ωB97X-D3(BJ) (ωB97X-V for some structures) predicts that the gas-phase abstraction Ni(dmap)2 + OH → Ni(CH3N(CH3)CHCH(CH3)O)(dmap) + H2O (dmap: 1-dimethylamino-2-propoxide) (remark: spin-contaminated) has a reaction entropy at 298 K and 1 bar of 45.0 J/(mol K) and a zero-point contribution to the reaction enthalpy of -8.5 kJ/mol.

ωB97X-D3(BJ) predicts that the gas-phase insertion MoCl5 + SiH2 → Mo(SiH2Cl)Cl4 has a reaction entropy at 298 K and 1 bar of -161.7 J/(mol K) and a zero-point contribution to the reaction enthalpy of 17.8 kJ/mol.

ωB97X-D3(BJ) gives the protonolysis reaction MoCl5(g) + CH3OH(g) → Mo(CH3O)Cl4(g) + HCl(g) a reaction entropy at 298 K and 1 bar of -9.9 J/(mol K) and a zero-point contribution to the reaction enthalpy of -10.2 kJ/mol.

ωB97X-D3(BJ) gives the gas-phase oxidative addition RhCp + HI → RhHCpI a reaction entropy at 298 K and 1 bar of -139.2 J/(mol K) and a zero-point contribution to the reaction enthalpy of 12.5 kJ/mol.